First-principles data

compound & symmetry & system & theory & remark & result \\
\hline
(10$\bar{1}$1) hexagonal FeGe surface & #191 & 7.7 Å film & HSE06 & - & total magnetic moment per atom 1.23 μB/atom \\
ordered In$_{0.8}$Al$_{0.2}$P$_{0.8}$Sb$_{0.2}$ & #8 & - & r2SCAN & - & lattice parameter a 7.274 Å; lattice parameter b 4.199 Å; cell length c 17.43 Å \\
ordered ZrW$_{0.5}$Mo$_{0.5}$S$_{4}$ & #6 & substitutional hafnium impurity at the zirconium site (site 2 of 2), 1 in 8 & r²SCAN+D3(BJ) & - & N(E) within ~0.4 eV of E$_{F}$ 0.518 states/eV per atom \\
(110) FeNi$_{3}$ surface & #123 & 3.5 Å film & HSE12s & - & computed E$_{gap}$ 0.00 eV \\
Rh$_{4}$Sc$_{3}$Zn & #166 & - & r2SCAN & - & formation energy per atom -0.98 eV/atom \\
AuCu$_{5}$Pt$_{2}$ & #139 & substitutional zinc impurity at the copper site (next to 8 Cu and 4 Pt), 1 in 20 & r2SCAN & - & energy of substitution -0.72 eV \\
(110) AlMg$_{3}$Zn surface & #12 & 8.4 Å film & PBEsol & - & N(E) within ~0.2 eV of E$_{F}$ 0.471 states/eV per atom \\
AgInSe$_{3}$Sn & #63 & - & HSE06 & - & volume per atom 26.3 Å^3/atom \\
Mo$_{2}$NbSi$_{8}$W & #139 & neutral tungsten-on-molybdenum antisite, 24-atom cell, from the pure elements & r2SCAN & - & ΔE$_{f}$ 0.44 eV \\
Cu2SnTe3 & Imm2 & (010) surface, 19.3 Å film & r2SCAN & - & computed E$_{gap}$ 0.00 eV \\
(100) AsBiSr$_{3}$ surface & #59 & 7.2 Å film & sX-LDA & doubtful: the gap is so narrow that the bands may be crossed or inverted & computed smallest direct gap 0.114 eV \\
CoFeRh$_{2}$ & #119 & neutral vacant cobalt site, 32-atom cell & PBEsol & - & mean outward displacement of first-shell atoms from the defect site -0.018 Å; maximum host-atom displacement 0.024 Å \\